Computed values

compound  system  method  remark  result
COOH on Ir(211) at an initial Cp coverage of 1.6 nm⁻²  surface cell area 1.82 nm²  rev-vdW-DF2  -  total net Bader charge summed over the adsorbate atoms -0.36 e; Δφ on adsorption 0.10 eV; highest harmonic vibrational frequency of the adsorbate 3539 cm-1
atomic N adsorbed on GaN(10-10), with one F on each top Ga and one H on each top N  surface concentration 1.01E14 cm-2  r2SCAN+rVV10  at best metastable, as a reacted form is lower in r2SCAN+rVV10; a bond of the surface opens  q_ads (Bader, net) -0.54 e; adsorption-induced vacuum level shift 0.41 eV; size of the Hirshfeld-partitioned spin moment on the adsorbed species 0.70 Bohr magnetons
MoF5 adsorbed on Mo(110) already carrying 14.3 Al adatoms per square nanometre  surface cell area 1.12 nm²  rev-vdW-DF2  an adsorbed state may be short-lived; it may split as it lands  total net Bader charge summed over the adsorbate atoms -3.71 e; Δφ on adsorption 0.09 eV; highest harmonic vibrational frequency of the adsorbate 412 cm-1
Sc(acac)3 adsorbed on Al/Sc-terminated Al3Sc(111) precovered with 15.3 Al per nm²  2.03 nm² cell, acac: acetylacetonate  rev-vdW-DF2  the surface itself rearranges; an adsorbed state may be short-lived  total net Bader charge summed over the adsorbate atoms -1.89 e; Δφ on adsorption -1.04 eV; highest harmonic vibrational frequency of the adsorbate 3114 cm-1
OH adsorbed on Rh(211) precovered with 1.7 hfac per nm²  1.78 nm² cell, hfac: hexafluoroacetylacetonate  rev-vdW-DF2  the layer has a lower arrangement that the search missed; the search may have missed a lower arrangement of the layer  total net Bader charge summed over the adsorbate atoms -0.40 e; Δφ on adsorption -0.03 eV; highest harmonic vibrational frequency of the adsorbate 3576 cm-1
GaMe3 adsorbed on diamond(111), with one H on each top C atom  coverage 1.14 per nm², intact  r2SCAN+rVV10  -  q_ads (Bader, net) -0.03 e; adsorption-induced vacuum level shift 0.05 eV
Si2H6 adsorbed on Si-terminated tetragonal MoSi2(112) precovered with 6.5 Br per nm²  1.24 nm² cell  rev-vdW-DF2  the surface itself rearranges; the layer has a lower arrangement that the search missed  total net Bader charge summed over the adsorbate atoms 0.00 e; Δφ on adsorption -0.01 eV; highest harmonic vibrational frequency of the adsorbate 2162 cm-1
Si3H8 adsorbed on Co/Si-terminated CoSi(100) precovered with 4.3 PF3 per nm²  1.17 nm² cell  rev-vdW-DF2  -  total net Bader charge summed over the adsorbate atoms 0.11 e; Δφ on adsorption -0.23 eV; highest harmonic vibrational frequency of the adsorbate 2198 cm-1